Simulation summary

optB86b-vdW predicts that NbW3S7Se (P3m1) (+2% uniaxial strain along [1-100]) has an electronic density of states near the Fermi level (within about 0.4 eV) of 0.192 states/eV per atom.